Compound & Symmetry & Case & Method & Calculated energy gap [eV] & experiment \\
\hline
Sb2S3 & C2/m & sheet, 2 layers & HSE06@PBE & 1.7 & bulk Sb2S3 (antimonite, Pnma): band gap 1.7 eV \\
monoclinic Ga₄Al₂P₃SbAs₂ & Cm & - & DFT-PBEsol & 0.6 & - \\